Relaxed structures from a DFT study of an O vacancy near the interface of amorphous Al2O3 on amorphous SiO2

They can include metastable forms and reference structures, such as a clean host or a free molecule. Learned potentials proposed many of the starting structures, and made any amorphous part.

A reaction's end (Al52H2O147Si35), relaxed in r2SCAN:
236
Lattice="11 0 0 0 11 0 0 0 24.3453" pbc="T T T"
Al 2.554 2.766 0.024
Al 2.155 8.919 0.002
Al 5.338 1.247 0.153
O 0.939 2.05 0.224
O 3.053 6.148 0.348
Si 7.053 7.54 0.28
O 3.977 8.979 0.274
Si 8.806 5.266 0.423
Al 5.913 4.919 0.621
O 2.175 10.622 0.638
Al 0.466 0.418 0.83
Al 10.498 2.928 0.78
O 7.571 4.447 1.144
O 9.666 1.44 1.213
O 6 6.647 1.197
Al 9.83 7.803 1.224
O 8.081 8.393 1.255
O 1.827 8.167 1.586
Al 3.689 10.274 1.571
O 5.088 0.332 1.738
O 2.653 3.427 1.696
O 9.475 6.105 1.67
Al 2.389 6.502 1.897
Al 4.245 2.897 2.128
O 5.368 4.21 2.121
O 10.89 3.577 2.372
Al 8.539 1.302 2.547
O 10.508 8.549 2.599
O 0.494 10.921 2.573
O 1.198 5.56 2.772
O 7.497 10.894 2.763
Al 7.421 9.149 2.852
Al 1.212 9.279 2.872
O 7.105 2.335 3.021
Al 7.108 4.189 3.002
Al 10.328 5.196 2.958
Al 5.396 6.863 2.951
O 5.819 8.53 3.003
Al 1.55 3.708 3.084
O 3.636 6.593 3.226
O 3.018 9.987 3.161
Al 5.943 0.925 3.268
O 4.448 2.053 3.67
O 8.747 4.454 3.674
O 1.639 2.052 3.905
O 6.345 5.68 3.937
Al 0.288 0.957 3.984
O 9.555 1.413 3.996
O 8.403 8.421 4.094
O 10.232 6.28 4.33
Al 10.204 8.015 4.337
O 2.74 4.143 4.371
O 0.979 8.596 4.502
Al 3.858 10.348 4.668
O 5.556 10.874 4.674
Al 3.034 5.81 4.777
Al 3.14 2.409 4.973
Al 9.142 5.215 5.335
Al 9.367 2.382 5.466
O 10.849 3.289 5.463
O 0.233 10.943 5.489
O 2.989 0.585 5.602
O 3.562 8.855 5.595
O 4.4 5.747 5.83
Al 6.22 5.978 5.769
Al 7.888 8.244 5.803
O 8.011 6.42 5.997
Al 1.877 8.376 5.958
O 8.347 3.688 6.057
O 1.989 6.635 6.122
O 7.97 10.064 6.115
Al 6.502 0.065 6.227
O 6.107 7.763 6.176
O 9.844 8.368 6.192
Al 9.692 10.439 6.467
Al 1.6 0.193 6.599
O 6.556 1.71 6.59
O 3.501 3.027 6.671
O 10.292 5.496 6.734
O 9.454 1.241 6.787
Al 4.722 8.567 6.88
O 6.093 4.643 7.042
Al 10.97 3.942 7.052
Al 7.094 3.209 7.168
Al 4.33 4.59 7.276
O 1.689 9.544 7.346
O 5.591 10.036 7.264
Al 9.805 6.928 7.622
O 1.261 1.487 7.721
O 1.534 4.271 7.704
Al 1.829 5.984 7.833
O 10.132 10.484 8.207
Al 2.51 2.845 8.257
Al 10.499 1.327 8.356
O 10.115 3.127 8.399
O 3.526 5.9 8.352
O 0.451 6.991 8.47
O 8.747 8.135 8.526
O 3.988 8.767 8.517
O 8.702 5.712 8.765
O 7.343 3.316 8.972
O 4.243 3.629 8.974
Al 2.418 9.399 9.014
Al 5.705 9.625 9.003
Al 8.931 9.725 9.242
O 7.319 10.41 9.325
Al 8.966 4.064 9.364
Al 7.731 7.017 9.428
O 6.209 7.941 9.65
O 5.049 0.133 9.72
O 1.913 2.756 9.946
Al 5.811 3.661 9.853
O 2.418 10.874 9.965
Al 3.697 5.361 10.148
O 10.824 1.046 10.193
O 1.742 5.478 10.205
Al 0.666 6.901 10.251
O 1.885 8.232 10.317
O 5.6 5.303 10.416
Al 6.662 0.658 10.524
Al 1.576 1.26 10.813
O 8.285 1.247 10.933
O 9.766 4.175 10.912
O 9.505 9.882 10.858
O 5.904 2.411 11.121
O 3.994 6.892 11.138
Al 4.016 10.84 11.106
Si 9.64 0.431 11.222
O 7.77 6.761 11.162
O 10.309 7.271 11.206
Al 1.502 3.977 11.294
Al 5.849 6.981 11.253
Si 2.917 8.002 11.637
O 3.313 4.163 11.695
O 3.67 9.347 11.897
O 5.812 10.907 11.948
O 3.093 1.02 12.04
O 0.93 2.38 12.199
Si 9.045 7.091 12.173
O 7.576 3.987 12.26
Si 9.158 4.303 12.41
Si 6.425 2.956 12.62
O 0.9 4.96 12.643
O 10.17 0.638 12.735
O 1.989 7.387 12.789
O 6.004 7.742 12.84
O 9.249 5.765 13.072
O 8.567 8.256 13.185
Si 10.776 2.027 13.324
Si 3.694 4.025 13.292
O 9.717 3.21 13.427
O 5.298 3.853 13.355
Si 6.072 0.232 13.514
O 6.843 1.677 13.526
Si 1.652 5.993 13.593
Si 3.215 1.107 13.678
Si 7.07 8.398 13.851
O 3.086 2.688 14.009
O 3.085 5.318 14.059
O 4.621 0.495 14.179
O 6.854 10.002 14.164
O 2.072 0.179 14.34
O 0.731 6.426 14.828
O 0.165 1.772 14.864
O 7.046 7.711 15.321
Si 1.059 0.612 15.533
O 0.179 10.412 16.122
Si 0.059 6.496 16.274
O 9.855 5.429 16.479
O 10.463 7.977 16.554
O 1.963 1.246 16.695
Si 6.896 7.774 16.925
O 5.465 7.127 17.334
Si 10.732 9.384 17.292
O 1.19 6.162 17.365
O 7.088 9.351 17.403
O 8.179 1.126 17.62
O 7.894 6.711 17.63
O 1.591 3.602 17.733
Si 8.906 5.47 17.799
O 3.141 7.976 17.836
O 8.248 3.965 17.932
Si 1.834 2.055 18.066
O 9.457 9.927 18.111
Si 7.969 10.542 18.136
Si 1.891 5.08 18.314
O 3.482 5.434 18.318
Si 4.238 6.886 18.328
O 0.854 9.199 18.428
Si 8.052 2.482 18.577
O 3.219 1.922 18.895
Si 2.358 8.917 18.869
O 3.182 10.299 18.876
O 0.679 1.318 18.977
O 9.799 5.91 19.087
O 6.552 2.298 19.199
O 7.272 10.781 19.602
Si 3.4 0.588 19.795
O 9.092 2.377 19.845
O 1.195 5.126 19.785
O 4.677 7.169 19.881
Si 6.375 1.018 20.194
O 2.375 8.201 20.327
O 4.859 0.554 20.401
Si 10.746 5.591 20.364
Si 0.703 1.059 20.595
O 2.228 0.599 20.94
Si 3.668 7.579 21.1
O 10.642 0.035 21.232
Si 9.774 2.946 21.214
O 9.852 4.534 21.203
O 0.329 2.466 21.29
O 0.07 6.712 21.45
O 6.782 1.51 21.653
O 3.353 6.316 22.04
O 4.341 8.773 21.979
O 9.857 8.808 22.132
O 9.008 2.425 22.539
Si 9.946 10.353 22.546
Si 0.026 7.795 22.625
H 2.625 1.56 22.689
O 8.455 10.906 22.832
Si 7.804 1.384 22.876
O 1.496 8.435 22.867
H 3.093 1.291 23.222
O 2.623 4.016 23.204
Si 3.501 5.355 23.343
Si 4.97 9.346 23.331
O 5.077 10.929 23.376
O 5.072 4.929 23.506
O 6.352 8.534 23.613
O 7.952 6.377 23.896
O 10.769 10.434 23.934
O 10.563 7.33 24.102
O 7 1.724 24.231
O 9.874 4.26 24.205

A reaction's end (Al52H2O147Si35), relaxed in r2SCAN:
236
Lattice="11 0 0 0 11 0 0 0 24.3453" pbc="T T T"
Al 5.35 1.286 0.133
O 0.849 2.015 0.15
O 3.942 9.033 0.247
Si 7.029 7.531 0.257
Si 8.758 5.271 0.45
O 3.053 6.12 0.411
Al 10.431 2.913 0.725
Al 5.845 4.873 0.708
O 2.095 10.62 0.654
Al 0.397 0.409 0.858
H 5.072 2.735 1.062
O 9.628 1.438 1.232
O 7.526 4.463 1.216
O 5.982 6.649 1.163
Al 9.805 7.833 1.203
O 8.049 8.397 1.239
Al 3.636 10.323 1.536
O 2.709 3.266 1.629
O 1.799 8.172 1.587
O 4.986 0.411 1.696
O 9.476 6.112 1.675
Al 2.398 6.546 1.936
O 10.911 3.593 2.293
O 5.33 4.583 2.377
Al 8.491 1.319 2.557
Al 4.184 3.304 2.572
O 10.488 8.586 2.581
O 0.481 10.97 2.616
O 7.431 10.914 2.721
O 1.256 5.522 2.833
Al 7.379 9.152 2.843
Al 5.439 6.77 2.95
Al 1.198 9.316 2.862
O 7.079 2.387 3.035
Al 1.566 3.661 2.974
Al 10.357 5.206 2.953
O 5.815 8.466 3.021
Al 7.167 4.247 3.079
O 3.005 9.996 3.141
Al 5.89 0.959 3.215
O 3.647 6.641 3.247
O 8.827 4.427 3.699
O 4.495 2.054 3.759
O 1.627 2.104 3.944
Al 0.259 1.003 4.024
O 9.512 1.42 4.007
O 3.026 4.083 4.074
O 6.519 5.76 4.054
O 8.386 8.451 4.093
O 10.225 6.317 4.311
Al 10.188 8.057 4.318
O 0.977 8.607 4.485
Al 3.865 10.304 4.641
O 5.549 10.866 4.637
Al 3.082 5.77 4.721
Al 3.154 2.331 4.988
Al 9.157 5.246 5.337
Al 9.332 2.381 5.485
O 10.857 3.216 5.491
O 0.217 10.96 5.499
O 2.983 0.544 5.591
O 3.569 8.821 5.579
O 4.428 5.697 5.8
Al 6.26 5.998 5.841
Al 7.896 8.28 5.811
Al 1.883 8.331 5.925
O 8.342 3.72 6.066
O 8.09 6.469 6.117
O 2.002 6.573 6.058
O 7.951 10.087 6.119
Al 6.479 0.087 6.197
O 6.125 7.765 6.227
O 9.847 8.421 6.169
Al 9.681 10.436 6.468
Al 1.593 0.158 6.601
O 6.54 1.738 6.56
O 3.448 3.057 6.618
O 10.333 5.472 6.708
O 9.423 1.237 6.808
Al 4.722 8.583 6.877
Al 10.957 3.903 7.064
O 6.103 4.665 7.098
Al 7.096 3.216 7.181
O 5.568 10.066 7.248
Al 4.327 4.578 7.268
O 1.697 9.503 7.326
Al 9.756 6.89 7.584
O 1.268 1.459 7.725
O 1.515 4.243 7.714
Al 1.803 5.958 7.788
O 10.137 10.471 8.207
Al 2.502 2.828 8.261
O 3.499 5.872 8.332
Al 10.496 1.307 8.365
O 10.107 3.104 8.414
O 0.437 6.971 8.433
O 8.748 8.119 8.518
O 3.995 8.758 8.512
O 8.713 5.687 8.77
O 4.238 3.575 8.926
O 7.342 3.296 8.982
Al 2.419 9.385 9.003
Al 5.709 9.623 8.989
Al 8.934 9.707 9.239
O 7.322 10.401 9.313
Al 8.966 4.041 9.387
Al 7.736 7 9.423
O 6.215 7.931 9.639
O 5.051 0.124 9.715
Al 5.791 3.642 9.837
O 1.904 2.739 9.95
O 2.419 10.862 9.955
Al 3.666 5.362 10.146
O 10.825 1.025 10.201
O 1.725 5.466 10.209
Al 0.649 6.888 10.216
O 1.871 8.219 10.296
O 5.568 5.285 10.39
Al 6.663 0.646 10.518
Al 1.576 1.242 10.82
O 8.286 1.23 10.934
O 9.798 4.148 10.92
O 9.5 9.864 10.858
O 5.899 2.398 11.109
O 3.981 6.889 11.119
Al 4.017 10.827 11.102
Si 9.639 0.412 11.229
O 7.756 6.724 11.155
Al 5.837 6.969 11.233
O 10.291 7.245 11.179
Al 1.484 3.96 11.294
Si 2.9 7.993 11.622
O 3.308 4.151 11.676
O 3.656 9.335 11.886
O 5.809 10.897 11.94
O 3.089 0.998 12.045
O 0.929 2.355 12.21
O 7.595 3.963 12.231
Si 9.036 7.064 12.161
Si 9.175 4.279 12.414
Si 6.434 2.947 12.601
O 10.167 0.616 12.744
O 0.901 4.934 12.654
O 1.974 7.373 12.77
O 5.992 7.739 12.814
O 9.254 5.744 13.066
O 8.557 8.23 13.17
Si 10.781 2 13.341
O 5.31 3.858 13.326
Si 3.705 4.022 13.271
O 9.722 3.186 13.439
Si 6.08 0.226 13.504
O 6.85 1.671 13.51
Si 1.658 5.981 13.584
Si 3.226 1.104 13.683
Si 7.059 8.386 13.832
O 3.104 2.688 13.997
O 3.104 5.321 14.033
O 6.865 9.994 14.144
O 4.635 0.493 14.176
O 2.099 0.186 14.38
O 0.75 6.413 14.822
O 0.171 1.745 14.881
O 7.01 7.702 15.301
Si 1.079 0.604 15.573
O 0.222 10.379 16.14
Si 0.077 6.474 16.269
O 9.875 5.403 16.462
O 10.468 7.951 16.534
O 1.951 1.236 16.757
Si 6.89 7.771 16.909
Si 10.744 9.345 17.293
O 1.214 6.141 17.353
O 5.465 7.141 17.355
O 7.1 9.348 17.377
O 8.209 1.114 17.59
O 7.893 6.692 17.579
O 1.646 3.583 17.791
Si 8.914 5.463 17.773
O 8.27 3.954 17.923
O 3.172 8.04 17.89
Si 1.89 2.037 18.14
O 9.469 9.905 18.091
Si 7.992 10.532 18.111
Si 1.903 5.082 18.339
O 3.485 5.472 18.361
Si 4.247 6.921 18.366
O 0.824 9.117 18.457
Si 8.077 2.465 18.556
O 3.298 1.901 18.929
Si 2.32 8.896 18.947
O 0.78 1.309 19.113
O 9.801 5.945 19.05
O 3.045 10.315 19.078
O 6.572 2.272 19.16
O 7.325 10.77 19.587
O 9.114 2.35 19.827
O 1.17 5.134 19.79
Si 3.428 0.621 19.917
O 4.7 7.185 19.918
Si 6.415 1 20.169
Si 10.713 5.601 20.346
O 4.925 0.479 20.391
O 2.344 8.097 20.359
Si 0.814 1.149 20.749
O 2.358 0.805 21.143
O 9.769 4.556 21.146
Si 3.677 7.572 21.133
Si 9.762 2.966 21.196
O 0.332 2.571 21.325
O 10.799 0.091 21.411
O 0.035 6.698 21.454
O 6.815 1.54 21.611
O 4.295 8.822 21.971
O 3.423 6.324 22.11
O 9.869 8.83 22.098
O 9.026 2.424 22.529
Si 0.003 7.789 22.615
Si 9.963 10.349 22.6
Si 7.811 1.391 22.849
O 8.467 10.916 22.807
O 1.474 8.421 22.869
O 2.48 4.074 23.209
Si 4.973 9.366 23.315
Si 3.462 5.331 23.392
O 5.213 10.921 23.377
O 4.99 4.784 23.602
O 6.318 8.483 23.564
H 3.666 1.71 23.923
O 7.937 6.365 23.895
O 10.527 7.326 24.088
O 10.671 10.328 24.059
O 7.013 1.755 24.194
O 9.791 4.255 24.197
Al 2.442 2.744 24.278
Al 2.119 8.934 24.342

A reaction's end (Al52H2O147Si35), relaxed in r2SCAN:
236
Lattice="11 0 0 0 11 0 0 0 24.3453" pbc="T T T"
Al 5.504 1.211 0.023
Al 2.558 2.55 0.098
Al 2.124 8.738 0.1
H 3.168 0.993 0.19
O 0.871 1.956 0.23
O 3.862 9.23 0.248
Si 6.997 7.503 0.297
Si 8.808 5.276 0.417
O 3.021 6.011 0.391
Al 5.91 4.859 0.63
Al 10.467 2.916 0.713
Al 0.195 0.374 0.885
O 1.721 10.304 0.867
O 9.614 1.466 1.242
O 7.588 4.441 1.167
O 5.982 6.595 1.237
Al 9.793 7.841 1.166
O 8.031 8.377 1.246
Al 3.461 10.686 1.383
O 5.024 0.563 1.657
O 9.518 6.112 1.651
O 1.835 7.989 1.674
O 2.739 3.198 1.769
Al 2.421 6.398 1.954
O 5.401 4.189 2.158
O 10.899 3.592 2.301
O 10.504 8.624 2.5
Al 8.508 1.311 2.582
O 0.35 0.024 2.679
Al 1.232 9.399 2.706
O 7.447 10.912 2.709
Al 7.411 9.168 2.835
Al 4.087 3.39 2.857
O 1.291 5.449 2.946
Al 7.161 4.188 3.013
Al 10.345 5.204 2.96
Al 5.443 6.846 2.978
O 3.019 10.175 3.046
O 7.105 2.356 3.053
Al 1.514 3.599 3.057
O 5.85 8.497 3.071
Al 5.899 0.965 3.209
O 3.698 6.519 3.227
O 8.794 4.465 3.682
O 4.498 2.043 3.867
O 6.367 5.643 3.974
Al 0.22 0.996 4.093
O 9.487 1.443 4.057
O 1.604 2.089 4.066
O 8.435 8.478 4.068
O 3.017 4.066 4.183
O 10.232 6.343 4.291
Al 10.234 8.091 4.259
O 0.995 8.683 4.402
Al 3.86 10.328 4.578
O 5.556 10.861 4.621
Al 3.031 5.79 4.746
Al 3.15 2.271 5.098
Al 9.153 5.262 5.324
Al 9.302 2.409 5.516
O 10.802 3.303 5.482
O 3.559 8.836 5.514
O 2.99 0.508 5.64
O 0.2 10.959 5.557
O 4.378 5.72 5.825
Al 6.218 5.984 5.794
Al 7.893 8.268 5.766
Al 1.862 8.38 5.864
O 8.017 6.454 5.995
O 1.965 6.622 6.048
O 8.318 3.748 6.075
O 7.954 10.079 6.106
Al 6.482 0.086 6.178
O 6.096 7.769 6.162
O 9.855 8.4 6.174
Al 9.667 10.445 6.49
Al 1.585 0.152 6.641
O 6.548 1.737 6.555
O 3.453 3.043 6.688
O 10.303 5.531 6.712
O 9.412 1.259 6.83
Al 4.708 8.603 6.831
Al 10.931 3.963 7.068
O 6.072 4.667 7.077
Al 7.072 3.228 7.178
O 5.574 10.066 7.231
Al 4.309 4.606 7.299
O 1.691 9.49 7.321
Al 9.803 6.965 7.598
O 1.254 1.482 7.731
O 1.506 4.283 7.697
Al 1.803 6.002 7.785
O 10.13 10.489 8.222
Al 2.471 2.856 8.28
O 3.486 5.91 8.342
Al 10.482 1.335 8.374
O 10.102 3.141 8.415
O 0.447 6.996 8.458
O 8.751 8.145 8.526
O 3.992 8.769 8.479
O 8.699 5.715 8.755
O 7.325 3.319 8.979
O 4.216 3.637 8.975
Al 2.419 9.379 8.997
Al 5.701 9.63 8.971
Al 8.925 9.731 9.254
O 7.312 10.417 9.308
Al 8.948 4.074 9.38
Al 7.733 7.022 9.421
O 6.21 7.948 9.637
O 5.041 0.132 9.704
Al 5.79 3.665 9.858
O 2.406 10.866 9.943
O 1.887 2.754 9.959
O 10.811 1.045 10.207
Al 3.668 5.366 10.151
O 1.724 5.47 10.223
Al 0.657 6.895 10.244
O 1.879 8.225 10.301
O 5.58 5.308 10.407
Al 6.652 0.657 10.514
Al 1.565 1.248 10.82
O 8.272 1.248 10.931
O 9.767 4.172 10.92
O 9.485 9.885 10.873
O 5.888 2.412 11.118
O 3.986 6.899 11.122
Al 4.01 10.837 11.092
Si 9.624 0.434 11.238
O 7.761 6.757 11.155
Al 5.841 6.986 11.24
O 10.298 7.267 11.2
Al 1.485 3.971 11.311
Si 2.907 8.003 11.626
O 3.305 4.16 11.692
O 3.657 9.349 11.886
O 5.8 10.907 11.934
O 3.081 1.012 12.028
O 0.922 2.367 12.215
Si 9.034 7.085 12.173
O 7.578 3.976 12.251
Si 9.158 4.295 12.419
Si 6.42 2.954 12.615
O 0.892 4.947 12.662
O 10.15 0.638 12.752
O 1.979 7.381 12.768
O 5.99 7.742 12.829
O 9.241 5.76 13.072
O 8.551 8.242 13.191
Si 10.773 2.019 13.348
O 5.297 3.859 13.348
Si 3.694 4.027 13.287
O 9.716 3.206 13.442
Si 6.064 0.23 13.502
O 6.836 1.674 13.517
Si 1.653 5.994 13.589
Si 3.208 1.106 13.668
Si 7.051 8.394 13.85
O 3.087 2.687 13.999
O 3.09 5.324 14.051
O 6.849 10.003 14.148
O 4.613 0.493 14.165
O 2.068 0.181 14.336
O 0.739 6.453 14.813
O 0.17 1.761 14.887
O 6.995 7.724 15.326
Si 1.073 0.6 15.552
O 0.205 10.389 16.132
Si 0.084 6.487 16.267
O 9.875 5.424 16.449
O 10.488 7.961 16.569
O 1.99 1.203 16.718
Si 6.893 7.79 16.937
O 1.231 6.113 17.325
Si 10.755 9.367 17.307
O 5.477 7.156 17.406
O 7.108 9.365 17.41
O 8.218 1.126 17.574
O 7.906 6.709 17.589
O 1.68 3.55 17.751
Si 8.928 5.48 17.768
O 8.295 3.968 17.914
O 3.161 8.002 17.915
Si 1.936 2.007 18.101
O 9.482 9.922 18.111
Si 8.005 10.555 18.129
Si 1.92 5.049 18.305
O 3.502 5.433 18.327
Si 4.245 6.89 18.386
Si 8.096 2.477 18.538
O 0.855 9.169 18.458
O 3.347 1.863 18.881
O 9.824 5.957 19.042
Si 2.333 8.883 18.969
O 0.83 1.284 19.076
O 6.589 2.309 19.141
O 3.118 10.269 19.117
O 7.355 10.826 19.606
O 9.138 2.336 19.804
O 1.182 5.098 19.753
Si 3.475 0.611 19.907
O 4.649 7.11 19.958
Si 6.442 1.061 20.18
Si 10.737 5.578 20.327
O 4.966 0.507 20.406
O 2.305 8.071 20.375
Si 0.862 1.147 20.713
O 2.403 0.817 21.125
O 9.779 4.535 21.118
Si 9.808 2.946 21.164
Si 3.605 7.479 21.162
O 0.384 2.579 21.267
O 10.847 0.088 21.358
O 0.082 6.643 21.459
O 6.817 1.674 21.612
O 4.251 8.697 22.026
O 9.937 8.812 21.981
O 3.276 6.199 22.087
O 9.121 2.369 22.513
Si 9.937 10.335 22.481
O 8.412 10.866 22.516
Si 0.02 7.771 22.582
Si 7.872 1.364 22.778
O 1.486 8.367 22.923
O 2.673 3.834 23.302
Si 4.921 9.36 23.314
O 5.242 10.904 23.255
Si 3.487 5.223 23.376
O 5.087 4.945 23.511
O 6.234 8.46 23.654
O 7.906 6.356 23.907
O 10.461 7.328 24.032
O 10.467 10.386 23.998
O 7.183 1.621 24.205
O 9.851 4.266 24.166
H 4.676 2.593 24.285

A reaction's end (Al52H2O147Si35), relaxed in r2SCAN:
236
Lattice="11 0 0 0 11 0 0 0 24.3453" pbc="T T T"
Al 5.091 1.198 0.002
Al 2.396 8.387 0.036
Al 2.81 2.676 0.09
O 2.914 6.323 0.203
Si 7.164 7.392 0.232
O 1.145 1.931 0.345
Si 8.987 5.164 0.4
O 4.207 8.713 0.382
Al 6.076 4.738 0.564
O 2.333 10.215 0.593
Al 0.886 0.221 0.759
Al 10.641 2.828 0.759
O 7.746 4.349 1.147
O 9.504 1.614 1.16
O 6.129 6.497 1.167
Al 9.892 7.771 1.222
O 8.128 8.287 1.238
Al 3.842 10.082 1.56
O 5.078 0.337 1.686
O 9.65 6.03 1.654
O 1.834 7.943 1.689
O 2.827 3.538 1.762
H 3.046 1.19 1.885
Al 2.447 6.32 1.922
O 5.54 4.089 2.098
O 0.03 3.579 2.333
H 2.594 1.003 2.439
Al 8.553 1.278 2.523
O 0.67 10.886 2.541
O 10.532 8.564 2.596
O 7.518 10.851 2.706
Al 7.458 9.109 2.8
Al 4.178 3.447 2.874
Al 5.525 6.771 2.883
Al 1.291 9.186 2.854
Al 7.244 4.099 2.978
Al 10.394 5.128 3.012
O 5.865 8.454 2.954
O 7.162 2.279 3.115
Al 1.604 3.612 3.114
O 1.379 5.48 3.092
O 3.782 6.404 3.131
Al 5.946 0.896 3.194
O 3.119 9.802 3.153
O 8.852 4.365 3.69
O 4.553 2.025 3.817
O 6.416 5.587 3.926
Al 0.336 0.866 3.96
O 9.633 1.364 3.95
O 1.659 2.038 4.046
O 8.417 8.4 4.078
O 3.084 4.008 4.244
O 10.232 6.273 4.322
Al 10.219 8.008 4.322
O 1.009 8.546 4.501
O 5.588 10.797 4.622
Al 3.017 5.765 4.704
Al 3.924 10.191 4.66
Al 3.225 2.213 5.077
Al 9.179 5.186 5.346
Al 9.4 2.394 5.378
O 10.844 3.384 5.401
O 0.261 10.875 5.468
O 3.033 0.437 5.608
O 3.578 8.73 5.614
Al 6.236 5.926 5.745
O 4.391 5.7 5.78
Al 7.898 8.21 5.784
O 8.356 3.655 6.046
O 8.027 6.385 5.981
Al 1.88 8.29 5.963
O 1.976 6.538 6.087
O 7.977 10.036 6.103
Al 6.498 0.022 6.19
O 6.12 7.706 6.173
O 9.855 8.348 6.179
Al 9.694 10.431 6.43
Al 1.61 0.106 6.599
O 6.538 1.657 6.608
O 9.51 1.246 6.707
O 3.497 2.968 6.683
O 10.307 5.49 6.748
Al 4.736 8.486 6.908
Al 10.97 3.928 7.036
O 6.085 4.593 7.012
Al 7.1 3.162 7.143
O 5.585 9.987 7.231
Al 4.324 4.568 7.252
O 1.693 9.471 7.351
Al 9.816 6.93 7.611
O 1.281 1.438 7.69
O 1.544 4.223 7.684
Al 1.825 5.939 7.833
O 10.112 10.486 8.174
Al 10.509 1.309 8.322
Al 2.511 2.802 8.266
O 3.535 5.89 8.315
O 10.121 3.103 8.374
O 0.467 6.982 8.451
O 8.749 8.126 8.507
O 3.996 8.749 8.533
O 8.707 5.698 8.75
O 7.35 3.297 8.947
O 4.233 3.621 8.96
Al 2.424 9.372 9.022
Al 5.696 9.627 8.984
Al 8.915 9.722 9.212
Al 8.971 4.048 9.342
O 7.306 10.414 9.298
Al 7.735 7.004 9.405
O 6.215 7.933 9.615
O 5.034 0.131 9.704
Al 5.818 3.656 9.819
O 1.911 2.717 9.944
O 2.412 10.855 9.965
Al 3.701 5.341 10.123
O 10.821 1.03 10.17
O 1.745 5.449 10.152
Al 0.672 6.878 10.234
O 1.886 8.208 10.312
O 5.603 5.298 10.374
Al 6.651 0.663 10.499
Al 1.563 1.23 10.825
O 9.493 9.872 10.825
O 8.279 1.239 10.911
O 9.789 4.152 10.884
O 5.895 2.416 11.094
O 7.767 6.745 11.136
O 3.991 6.868 11.12
Al 4.015 10.832 11.109
Si 9.632 0.419 11.196
Al 5.848 6.979 11.215
O 10.306 7.253 11.17
Al 1.497 3.955 11.272
Si 2.923 7.983 11.628
O 3.307 4.153 11.673
O 3.684 9.323 11.874
O 5.798 10.928 11.929
O 3.059 0.968 12.076
Si 9.045 7.074 12.143
O 0.924 2.364 12.199
O 7.587 3.985 12.203
Si 9.17 4.287 12.379
Si 6.425 2.974 12.585
O 0.891 4.963 12.594
O 10.167 0.615 12.708
O 1.985 7.382 12.777
O 6.006 7.78 12.776
O 9.253 5.749 13.041
O 8.576 8.247 13.146
Si 10.765 1.999 13.319
O 5.305 3.887 13.315
Si 3.696 4.034 13.27
O 9.711 3.19 13.403
Si 6.088 0.254 13.491
O 6.847 1.703 13.496
Si 1.627 5.987 13.568
Si 3.228 1.107 13.713
Si 7.076 8.419 13.793
O 3.111 2.696 13.998
O 3.062 5.315 14.035
O 6.899 10.028 14.106
O 4.648 0.502 14.179
O 2.128 0.222 14.482
O 0.67 6.411 14.774
O 0.132 1.731 14.859
O 7.007 7.731 15.253
Si 1.043 0.638 15.619
Si 10.974 6.521 16.211
O 0.233 10.373 16.166
O 9.792 5.43 16.433
O 10.332 7.993 16.443
O 1.792 1.329 16.846
Si 6.847 7.84 16.852
O 1.131 6.283 17.301
O 5.384 7.281 17.264
Si 10.677 9.334 17.277
O 7.079 9.416 17.301
O 7.788 6.723 17.546
O 8.161 1.183 17.621
O 1.668 3.746 17.723
Si 8.827 5.511 17.744
O 8.175 4.009 17.942
O 3.199 8.32 17.951
O 9.43 9.964 18.067
Si 7.949 10.583 18.085
Si 1.822 2.217 18.174
Si 1.84 5.245 18.293
O 3.402 5.685 18.309
Si 4.209 7.104 18.327
O 0.704 8.97 18.456
Si 7.991 2.522 18.598
O 3.253 1.998 18.901
O 9.733 6.052 18.98
Si 2.192 8.976 19.025
O 0.699 1.693 19.247
O 6.493 2.277 19.207
O 2.598 10.494 19.294
O 7.249 10.76 19.549
O 1.092 5.255 19.741
O 9.015 2.462 19.877
O 4.718 7.254 19.877
Si 3.289 0.774 19.965
Si 6.306 0.952 20.148
O 4.801 0.407 20.255
Si 10.639 5.758 20.291
O 2.333 8.084 20.372
Si 0.748 1.405 20.865
O 9.69 4.739 21.105
Si 3.663 7.495 21.098
O 2.333 1.199 21.229
Si 9.545 3.165 21.257
O 10.883 0.156 21.394
O 10.935 6.904 21.353
O 6.63 1.359 21.642
O 0.051 2.658 21.602
O 3.376 6.156 21.946
O 4.289 8.607 22.093
O 9.857 9.003 22.195
O 8.534 2.862 22.477
Si 10.986 7.902 22.609
Si 10.019 10.54 22.641
O 8.594 0.265 22.872
Si 7.634 1.568 22.872
O 1.504 8.364 22.921
O 2.558 3.998 23.338
Si 3.461 5.309 23.326
Si 5.077 9.157 23.368
O 5.176 10.722 23.402
O 6.478 8.338 23.508
O 5.012 4.896 23.609
O 8.06 6.219 23.873
O 10.5 7.335 24.045
O 10.765 10.491 24.06
O 6.712 1.89 24.161
O 10.092 4.203 24.175
